First-principles data

trimethylsilylated α-cristobalite SiO$_2$(101) (2.4 OSiMe3/nm², 2.4 OH/nm²), Br atom (bonded to Ti; one of 4 alike) of intact adsorbed TiBr4, θ = 0.61 nm⁻²
functional: HSE06 ΔSCF on r²SCAN+rVV10 geometries
remark: not checked against measurements; one of several forms of this termination
chemical shift ΔE$_b$ of the bromine 3d5/2 binding energy relative to bromine bonded to titanium in TiBr$_4$ vapour: -1.93 eV